Compound & Symmetry & Case & Method & Atomic volume [Å^3/atom] \\
\hline
rhombohedral CdMgSeTe & R3m & biaxially strained by +1% in the (10-10) plane & PBEsol & 31 \\